DFT results

## rhombohedral Co12ErB6 (space group R-3m)
DFT (r2SCAN) results
mean Bader basin volume V_Bader of Er: 14.9 Å³
mean Bader basin volume V_Bader of Co: 10.3 Å³
mean Bader basin volume V_Bader of B: 7.7 Å³

## tetragonal MnSb2O6 (space group P42/mnm)
r²SCAN+U results
mean Bader basin volume V_Bader of Mn: 9.4 Å³
mean Bader basin volume V_Bader of Sb: 9.1 Å³
mean Bader basin volume V_Bader of O: 13.0 Å³

## monoclinic HgAcRbSe3 (space group P21/m)
r²SCAN+rVV10 results
mean Bader basin volume V_Bader of Rb: 28.7 Å³
mean Bader basin volume V_Bader of Hg: 24.5 Å³
mean Bader basin volume V_Bader of Ac: 25.9 Å³
mean Bader basin volume V_Bader of Se: 36.4 Å³

## orthorhombic ZnCu14Pd (space group Amm2)
DFT (r2SCAN) results
mean Bader basin volume V_Bader of Pd: 15.5 Å³
mean Bader basin volume V_Bader of Cu: 11.6 Å³
mean Bader basin volume V_Bader of Zn: 11.2 Å³

## orthorhombic InSr2 (space group Pnma)
DFT (r2SCAN) results
mean Bader basin volume V_Bader of Sr: 25.6 Å³
mean Bader basin volume V_Bader of In: 66.8 Å³

## Na2MnSiO4 (space group Pc)
r²SCAN+U results
mean Bader basin volume V_Bader of Na: 8.8 Å³
mean Bader basin volume V_Bader of Mn: 12.8 Å³
mean Bader basin volume V_Bader of Si: 2.9 Å³
mean Bader basin volume V_Bader of O: 17.8 Å³

## tetragonal CrMo8 (space group I4/mmm)
DFT (r2SCAN) results
mean Bader basin volume V_Bader of Mo: 15.7 Å³
mean Bader basin volume V_Bader of Cr: 12.0 Å³

## orthorhombic PtPd6Mo (space group Amm2)
DFT (r2SCAN) results
mean Bader basin volume V_Bader of Mo: 13.4 Å³
mean Bader basin volume V_Bader of Pd: 14.8 Å³
mean Bader basin volume V_Bader of Pt: 17.1 Å³

## cubic FeMg2O4 (space group Fd-3m)
r²SCAN+U results
mean Bader basin volume V_Bader of Mg: 4.4 Å³
mean Bader basin volume V_Bader of Fe: 9.0 Å³
mean Bader basin volume V_Bader of O: 13.8 Å³

## tetragonal PdRuHf2Sb2 (space group I-42d)
DFT (r2SCAN) results
mean Bader basin volume V_Bader of Hf: 15.1 Å³
mean Bader basin volume V_Bader of Ru: 21.8 Å³
mean Bader basin volume V_Bader of Pd: 21.6 Å³
mean Bader basin volume V_Bader of Sb: 25.7 Å³

## Rh3Al4 (space group R-3m)
DFT (r2SCAN) results
mean Bader basin volume V_Bader of Rh: 25.5 Å³
mean Bader basin volume V_Bader of Al: 6.5 Å³

## trigonal AgPd2Ba6 (space group P-31m)
DFT (r2SCAN) results
mean Bader basin volume V_Bader of Ba: 45.3 Å³
mean Bader basin volume V_Bader of Pd: 46.3 Å³
mean Bader basin volume V_Bader of Ag: 58.9 Å³

## orthorhombic MnLiCs2O4 (space group Cmc21)
r²SCAN+U results
mean Bader basin volume V_Bader of Cs: 33.8 Å³
mean Bader basin volume V_Bader of Li: 3.0 Å³
mean Bader basin volume V_Bader of Mn: 7.8 Å³
mean Bader basin volume V_Bader of O: 17.5 Å³

## hexagonal Ga3RuCa2 (space group P63/mmc)
DFT (r2SCAN) results
mean Bader basin volume V_Bader of Ca: 13.8 Å³
mean Bader basin volume V_Bader of Ru: 24.3 Å³
mean Bader basin volume V_Bader of Ga: 21.0 Å³

## triclinic Bi11O20P (space group P1)
DFT (r2SCAN) results
mean Bader basin volume V_Bader of Bi: 20.6 Å³
mean Bader basin volume V_Bader of P: 2.9 Å³
mean Bader basin volume V_Bader of O: 15.2 Å³

## rhombohedral PbTl3Cs3I8 (space group R-3m)
r²SCAN+rVV10 results
mean Bader basin volume V_Bader of Cs: 40.9 Å³
mean Bader basin volume V_Bader of Tl: 34.6 Å³
mean Bader basin volume V_Bader of Pb: 27.4 Å³
mean Bader basin volume V_Bader of I: 55.0 Å³